* wurtzite AlN with Zn on 8.33% of the cation sites and Si on 8.33% of the cation sites, (0001) film at +1% biaxial strain, one quasi-random Al40Zn4Si4N48 cell: LDA (remark: not checked against measurements) static permittivity perpendicular to c (at fixed strain) 8.63, static permittivity along c (at fixed strain) 10.17
* the CsCl-type RhAl(110) / about 10 Å of melt-quenched TiN / CsCl-type RhAl(110) junction, the lowest in energy of 3 small samples, listed from the bottom up, close-packed rows parallel: r²SCAN (remark: this method missed its lab check; a learned potential made the glass) rigid work of separation (at the weakest rigid cut) 2.66 J/m², relaxed work of separation (at the weakest rigid cut) 2.23 J/m², rigid work of separation (between the lower RhAl and the TiN) 2.66 J/m², rigid work of separation (between the TiN and the upper RhAl) 3.23 J/m²
* the coincidence interface of B20 CoSi(001) with N-terminated TiN(111), matched at 6:15 surface cells, rotated by 0°, TiN strained by 1.5% and -2.4%: r²SCAN (remark: not checked against measurements; an idealized interface; the interface was relaxed in a higher electronic state; its electronic or magnetic state is unsure) work of cleaving inside the CoSi, leaving its interfacial layer attached 3.31 J/m²
* bare NiAl(110) surface, C atom (bonded to O and Mo; one of 4 alike) of intact adsorbed Mo(CO)6, adsorbed at an areal density of 1.08/nm²: r2SCAN+rVV10 (remark: at best metastable, as a reacted form is lower) bond length C-O 1.14 Å, bond length C-Mo 2.07 Å, height above the adsorbate-free surface's top heavy atom 2.8 Å
* Ta at the Cu(111)/3C-SiC(111) coincidence interface with Si-terminated SiC, A = 0.72 nm² per solute, coincidence lattice of 13:9 surface meshes, azimuthal rotation 13.9°, SiC strained by -1.4% and -1.4%: r²SCAN (remark: not checked against measurements; an idealized interface, with no sites tried inside the SiC; the conductor would break within itself first) free-surface segregation energy from a substitutional site in bulk Cu (negative if bound) (solute on the Cu fracture surface) -0.27 eV
* β-Si3N4 [P6_3/m, #176], iron substitutional on silicon, -2 charge state with 4 unpaired e⁻: PBEsol (remark: its small supercell probably lowers the symmetry; sensitive to a small gap between the defect's levels) stretching force constant between Fe and N (the 3 nearest N) 10.1 eV/Å², stretching force constant between Fe and N (the 4th nearest N) 8.1 eV/Å²
* amorphous TiO2, reaction Ti-O + H2O → Ti-OH + H-O of one molecule with one Ti-O bond, at one 1.92 Å bond picked for a low transition state, with the attacked Ti bonded to 5 O, and the leaving O to 3 Ti at angles of 105° and 114° to the bond: r2SCAN on r2SCAN+rVV10 geometries (remark: the same calculation in r2SCAN+rVV10 missed its lab check on reaction energies; a learned potential made the glass; other bonds change too; the search is unsure in glasses with a metal; the attacked bond doesn't fully break) reaction energy (from the free gas and the empty glass, negative if favourable) -0.33 eV
* isolated Ge⁰–Nb⁰ atom pair, stationary Nb atom bombarded by Ge at the stated lab energy, classical treatment, repulsive wall only, lowest state found: scalar-relativistic r2SCAN (remark: not checked against measurements) nuclear stopping cross section (at 178 eV) 383 eV Å², nuclear stopping cross section (at 535 eV) 711 eV Å², nuclear stopping cross section (at 1782 eV) 1280 eV Å², nuclear stopping cross section (at 5345 eV) 2060 eV Å²
* Al–ligand bond scission on Al-terminated Al3Ti(110) (Al(N(CH3)2)Cl2* → AlCl2* + N(CH3)2*): harmonic transition-state theory on optB88-vdW//rev-vdW-DF2 (remark: the same calculation in rev-vdW-DF2 missed its lab check on barriers) log10 of the forward rate constant in s⁻¹ (200 °C) 3.9, log10 of the forward rate constant in s⁻¹ (300 °C) 5.6, log10 of the forward rate constant in s⁻¹ (400 °C) 6.8, log10 of the backward rate constant in s⁻¹ (300 °C, per site at unit coverages) 8.0, log10 of the reaction probability per collision from the gas (300 °C) 0.0
* Mo(110) whose terrace holds 3.6 I atoms per nm², etch step *MoI + *I → MoI2(g) (the Mo is an adatom, and takes I from the terrace), surface area of 1.12 nm² per cell: r2SCAN+rVV10 (remark: other bonds change too) Bader charge of the reacting I atom at the transition state -0.47 e
* the gas-phase dissociation Co(CO)(NO)(NCMe) → Co(CO)(NCMe) + NO, NCMe: acetonitrile: PBE0-D3(BJ)//ωB97X-D3(BJ) (remark: not checked against measurements; the double hybrid and the other functionals disagree) bond dissociation energy at 0 K 1.70 eV
* t-phase (P42/nmc) ZrO2 with La and Y dopants on 6.25% and 6.25% of the cation sites and compensating vacancies on 3.12% of the O sublattice, fully relaxed, single Zr28La2Y2O62 SQS: LDA (remark: not checked against measurements) shortest edge of the pseudocubic cell 5.087 Å, middle edge of the pseudocubic cell 5.088 Å, longest edge of the pseudocubic cell 5.118 Å
* PdTe2 [P-3m1, #164], r2SCAN-optimized geometry: r2SCAN with spin–orbit coupling + Boltzmann transport with a constant relaxation time (remark: the same calculation in r2SCAN missed its lab check on Hall coefficients for a constant mean free path; without dispersion, so weakly bound layers or chains may lie too far apart) ordinary weak-field Hall coefficient at 295 K (negative if electron-like) (field along a) -3.39 ×10⁻¹⁰ m³/C, ordinary weak-field Hall coefficient at 295 K (negative if electron-like) (field along c) -3.16 ×10⁻¹⁰ m³/C, ordinary weak-field Hall coefficient at 295 K (negative if electron-like) (averaged over directions) -3.31 ×10⁻¹⁰ m³/C
* Pd2Si [P-62m, #189], bound N–vacancy pair, with the vacancy on the Si site,, the lowest of the inequivalent Si sites, N next to 1 Si and 3 Pd, host Si displaced off the lattice sites: r²SCAN (remark: rough, from a coarse k-mesh) relaxation volume 4.4 Å³
* beta-Ga2O3 [C2/m, #12], nitrogen substitutional on oxygen, on O bonded to 3 Ga at 1.91 Å on average, magnetization 0 μB per cell at charge +3 and 1 μB per cell at charge +2, not the lowest-energy form at charge +3: r²SCAN (remark: one charge is never the lowest (negative U); a lower electronic state was found; one charge would lose its carrier to a band) mass-weighted displacement ΔQ between the charge states (+3/+2) 2.84 amu^½ Å, largest displacement of an atom between the charge states (+3/+2) 0.21 Å
* reaction GeF3Br(g) + e⁻ → GeF3⁺(g) + Br⁻(g) + e⁻: CCSD(T)//ωB97X-D3(BJ) (remark: not checked against measurements) thermochemical threshold energy at 0 K 10.23 eV
* gaseous Ni(NH2NH)Cp: ωB97M-V//ωB97X-D3(BJ) energy of the triplet relative to the singlet 16.1 kJ/mol
* the reaction RhCl(CO)2* + BH2* → Rh(CO)2* + BH2Cl* on Rh(111): RPBE//rev-vdW-DF2 activation barrier from the separately adsorbed reactants 0.67 eV
* Cu-decorated (10-11)[1-210] symmetric tilt grain boundary in hcp Ru, replacing Ru, 1.52 solute atoms per nm²: r²SCAN shortest Cu-Ru distance 2.53 Å, Bader charge of the Cu solute 0.03 e, expansion normal to the boundary, relative to the clean one -0.02 Å
* gas-phase ion-pair formation e⁻ + SiMe3(NHSiMe3) → SiMe3⁺ + NHSiMe3⁻ + e⁻: r2SCAN-D4//ωB97X-D3(BJ) (remark: not checked against measurements) thermochemical threshold energy at 0 K 9.27 eV
* OH-terminated amorphous InGaZnO4 (6.9 OH nm⁻²), band of the torsion of OH bonded to Ga (mixed with the bend of OH bonded to two Zn; 2 modes per cell), in-plane cell area of 1.2 nm²: rev-vdW-DF2 (remark: such values missed their lab check in r2SCAN+rVV10; one small patch, and a learned potential made the glass) harmonic wavenumber (intensity-weighted mean) 485 cm-1
* gas-phase reaction AlH2(NEt2) → AlH2 + NEt2: a collision-limit estimate on PBE0-D3(BJ) (remark: not checked against measurements) log10 of an upper bound on the high-pressure rate constant in s⁻¹ (200 °C) -21.9, log10 of an upper bound on the high-pressure rate constant in s⁻¹ (300 °C) -14.8, log10 of an upper bound on the high-pressure rate constant in s⁻¹ (400 °C) -9.8
* amorphous indium gallium zinc oxide with an atomic ratio of In:Ga:Zn = 2:1:1, In atom (bonded to 5 O at 2.03 to 2.22 Å), non-defective cell, melt-quench realization 1: r2SCAN with semicore states (remark: such values missed their lab check, which had only other elements; a learned potential made the glass) quadrupole coupling C_Q of ¹¹⁵In -204 MHz
* RuCp2 adsorbed on bare TiN(111), ending in Ti, not dissociated, surface concentration 1.08E14 cm-2: r2SCAN+rVV10 (remark: partly dissociated, with a bond stretched by over 18%; may include a change of the slab's magnetic state; the slab's magnetism is unchecked; the slab's magnetism is probably much exaggerated; at best metastable, as a reacted form is lower in r2SCAN+rVV10) net Bader charge on the adsorbate -3.03 e, work function change on adsorption -1.35 eV, magnitude of the adsorbate's Hirshfeld spin moment 0.14 μB
* aqueous cleavage of the Si-O bond of Si(CH3)-O at a corner of the cage Si4O6, whose other corners bear H (a cluster model of a low-k organosilicate) by H3PO4, plus 3 explicit H2O, etchant conc. 1 M, proceeding associatively: PBE0-D3(BJ)/SMD//B3LYP-D4 (remark: this method missed its lab check) Gibbs energy barrier at 25 °C (largest rise from the reactants or any minimum reached first) 67.9 kJ/mol, log10 of the Eyring rate per bond in s⁻¹ (25 °C, 1 mol/L of etchant) 0.9
* NH2 neutral loss (WO(NH2)2⁻ → WO(NH2)⁻, gas phase): ωB97M-V//ωB97X-D3(BJ) (remark: not checked against measurements; a ground state's spin is unsure) dissociation energy at 0 K 3.84 eV
* ion-pair production in the gas phase (e + Zn(OAc)2 → Zn(OAc)⁺ + OAc⁻ + e): r2SCAN-D4//ωB97X-D3(BJ) (remark: not checked against measurements) thermochemical threshold energy at 0 K 9.32 eV
* amorphous indium gallium zinc oxide with an atomic ratio of In:Ga:Zn = 5:1:3, O atom (of a hydroxyl; neighbours Ga at 1.90 Å (which has 4 O), Zn at 1.99 Å (4 O); H at 0.966 Å; 0.97 Å from the defect) at interstitial H (charge +1; as a hydroxyl; nearest metals Ga at 2.4 Å, Zn at 2.5 Å, Zn at 2.6 Å, Zn at 3.1 Å and Ga at 3.2 Å), 1 eV broadening, energies calibrated against the measured ZnO peak: r2SCAN with a full core hole (remark: not checked against measurements; a learned potential made the glass; includes a lasting rearrangement of the glass) peak cross-section of the O K-edge absorption (1st of 3 peaks) 1.43 Mb, peak cross-section of the O K-edge absorption (2nd of 3 peaks) 0.86 Mb, peak cross-section of the O K-edge absorption (3rd of 3 peaks) 0.45 Mb
* Zr(NMe2)4 adsorbed on Si(110), with one H on each top Si atom, not dissociated, surface concentration 0.80E14 cm-2: r2SCAN+rVV10 (remark: not checked against measurements) adsorption energy (negative if bound) -0.60 eV
* methylated a-SiO2 (SiOCH model, 2.8 Si-CH3/nm², 1.4 OH/nm²) after the reaction O-H* + WF6 → O-WF5* + HF, H2 adsorbed, 1.45 nm² supercell, gas pressure 10 Pa: transition-state theory on HSE06-D3(BJ)//r2SCAN+rVV10 (remark: not checked against measurements; one patch of a glass that a learned potential made; the slab may have a lower form) log10 of the equilibrium fractional coverage by the intact molecule, ignoring reactions (250 °C) -7.0
* amorphous HfO2 with 6.7 OH per nm², reaction O-H* + butanal → O-(butanal·H)*, 1.19 nm² cell: rev-vdW-DF2//r2SCAN+rVV10 (remark: not checked against measurements; includes a surface proton's move; one patch of a glass that a learned potential made; other bonds change too) reaction energy (from the separated reactants to the adsorbed products) -0.56 eV
* zinc blende AlAs, zinc substitutional on aluminum: HSE06 (remark: a further charge may be stable; not checked against measurements) highest stable charge 0.00 e, lowest stable charge -1 e